First-principles data

Within r²SCAN, W7Re (C2/m) is found to have a formation energy per atom of 0.01 eV atom⁻¹.
trigonal CoTi (P$\bar{3}$m1) was studied in r²SCAN, where its net magnetic moment μ equals 0.79 Bohr magnetons per atom.